Fm-3m MgO(100)/I4/mmm Ba2ZrO4(001) stack by r2SCAN+rVV10 with HSE06 band edges => valence-band edge of MgO above that of Ba2ZrO4 0.123 eV, conduction-band edge of MgO above that of Ba2ZrO4 2.21 eV
Cmc21 Ge2ON2(110)/Fd-3m C(110) stack by r2SCAN+rVV10 with HSE06 band edges => valence-band edge of Ge2ON2 above that of C -1.53 eV, conduction-band edge of Ge2ON2 above that of C -2.37 eV
P41212 SiO2(001)/P21/c TaON(100) stack by r2SCAN+rVV10 with HSE06 band edges => valence-band edge of SiO2 above that of TaON -1.62 eV, conduction-band edge of SiO2 above that of TaON 2.86 eV
R-3m CdCl2(0001)/Fm-3m BaSe(100) stack, fit 2 by r2SCAN+rVV10 with HSE06 band edges => valence-band edge of CdCl2 above that of BaSe -4.10 eV, conduction-band edge of CdCl2 above that of BaSe -1.90 eV
Fm-3m MgSe(100)/R-3m La2GeI2(0001) stack by r2SCAN+rVV10 with HSE06 band edges => valence-band edge of MgSe above that of La2GeI2 -0.275 eV, conduction-band edge of MgSe above that of La2GeI2 1.63 eV
Fm-3m RbF(100)/Fm-3m NaCl(100) stack, fit 2 by r2SCAN+rVV10 with HSE06 band edges => valence-band edge of RbF above that of NaCl -0.711 eV, conduction-band edge of RbF above that of NaCl 0.346 eV
P-43m Cu3VSe4(110)/Pnma LaFeO3(100) stack by r2SCAN+rVV10 with HSE06 band edges => valence-band edge of Cu3VSe4 above that of LaFeO3 1.36 eV, conduction-band edge of Cu3VSe4 above that of LaFeO3 -0.599 eV
P63mc BeO(10-10)/Pnma CsPbBr3(010) stack by r2SCAN+rVV10 with HSE06 band edges => valence-band edge of BeO above that of CsPbBr3 -3.16 eV, conduction-band edge of BeO above that of CsPbBr3 4.77 eV
Fm-3m LiF(100)/F-43m BeTe(100) stack by r2SCAN+rVV10 with HSE06 band edges => valence-band edge of LiF above that of BeTe -6.85 eV, conduction-band edge of LiF above that of BeTe 2.62 eV
Pnma NaMgF3(101)/C2221 Y3TaO7(010) stack by r2SCAN+rVV10 with HSE06 band edges => valence-band edge of NaMgF3 above that of Y3TaO7 -3.38 eV, conduction-band edge of NaMgF3 above that of Y3TaO7 1.17 eV
Pnma SrSnO3(010)/I4/mmm Ba3In2O6(001) stack by r2SCAN+rVV10 with HSE06 band edges => valence-band edge of SrSnO3 above that of Ba3In2O6 -0.859 eV, conduction-band edge of SrSnO3 above that of Ba3In2O6 0.599 eV
Fm-3m NaCl(100) on I4/mmm Rb2HgO2(001), fit 2 by r2SCAN+rVV10 with HSE06 band edges => valence-band edge of NaCl above that of Rb2HgO2 -2.77 eV, conduction-band edge of NaCl above that of Rb2HgO2 0.524 eV